Calculated properties

Crystal & System & Theory & Remark & Result \\
\hline
reaction Rh(EtCp)(chd)* → Rh(EtCp)* + chd* on Rh(111) & chd: 1,3-cyclohexadiene & r²SCAN+rVV10//rev-vdW-DF2 & the same calculation in rev-vdW-DF2 missed its lab check; a much lower path may exist; DFT didn't follow the whole path; the slab's lower magnetic state isn't used & activation barrier from the adsorbed reactant 2.16 eV; energy of the transition state relative to the gas-phase reactant 0.25 eV \\
CHC* → C2* + H* on Ru(0001) precovered with 7.9 CO/nm² & 1.02 nm² surface supercell & rev-vdW-DF2 & this method missed its lab check on clean surfaces' barriers & activation barrier from the adsorbed reactant 1.66 eV; reverse activation barrier from the separately adsorbed products 0.94 eV; energy of the transition state less that on the clean surface, both relative to the gas 0.64 eV \\
Al–acac cleavage in Al(N(CH$_3$)$_2$)2(acac)* yielding Al(N(CH$_3$)$_2$)2* + acac* on the Al/Sc-terminated Al$_3$Sc(111) slab & acac: acetylacetonate & r²SCAN+rVV10//rev-vdW-DF2 & the same calculation in rev-vdW-DF2 missed its lab check; DFT didn't follow the whole path & activation barrier from the adsorbed reactant 0.96 eV; energy of the transition state relative to the gas-phase reactant -1.21 eV \\
dissociation of adsorbed HCl into adsorbed Cl and H on Mo(110) with 10.7 preadsorbed O atoms per nm² & 1.12 nm² surface supercell & rev-vdW-DF2 & this method missed its lab check on clean surfaces' barriers; an adsorbed state may be short-lived; the layer has a lower arrangement that the search missed; the saddle is mainly another motion than the bond's breaking & activation barrier from the adsorbed reactant 0.31 eV \\